{"compound": "bare monoclinic HfO2(-111)", "system": "surface Hf atom (bonded to 6 O, and to Co of the adsorbate; 1.1 Å below the adsorbate-free surface's top heavy atom) beside intact adsorbed CoCp(CO)2, coverage 0.76 per nm²", "method": "r²SCAN+rVV10", "shortest bond length Hf-O [Å]": 2.05, "longest bond length Hf-O [Å]": 2.26, "bond length Hf-Co (to the adsorbate) [Å]": 3.35}